{"formula": "hydroxylated wurtzite ZnO(0001) with a bridging OH density of 5.6 × 10¹⁴ cm⁻²", "case": "surface Zn atom (bonded to 4 O; 1.3 Å below the adsorbate-free surface's top heavy atom; one of 3 alike) beside the adsorbed product of the step O-ZnEt* + O3 → O-Zn(CH2CH2-OOOH)* (earlier: ZnEt2 binds at O-H and loses Et as C2H6), adsorption density 0.92 nm⁻²", "xc": "r2SCAN on r2SCAN+rVV10 geometries", "remark": "the slab has an unscreened polarization field; the product may have lower forms", "Bader charge of Zn (ground state) [e]": 1.27, "Bader charge of Zn (with the core hole, counting its charge) [e]": 1.83, "range of the initial-state Zn 2p3/2 shifts over the like atoms (highest less lowest) [eV]": 0.27}
{"formula": "Zn single atom + V_S(top) in free-standing 1H-MoS2 monolayer", "case": "where the adatom comes to rest after approaching the upper face", "xc": "r2SCAN+rVV10", "Bader charge of Zn [e]": 0.35, "Hirshfeld moment of Zn [μB]": 0.17, "net spin moment [μB]": 2, "shortest Zn-Mo distance [Å]": 2.62}
{"formula": "bare amorphous InGaZnO4", "case": "surface Zn atom (bonded to 3 O, and to Cl of the adsorbate; 1.5 Å below the adsorbate-free surface's top heavy atom) beside intact adsorbed Cl2, coverage 0.86 per nm²", "xc": "r2SCAN on r2SCAN+rVV10 geometries", "remark": "one small patch, and a learned potential made the glass; partly dissociated, with a bond stretched by over 18%; at best metastable, as a reacted form is lower", "Bader charge of Zn (ground state) [e]": 1.30, "Bader charge of Zn (with the core hole, counting its charge) [e]": 1.89}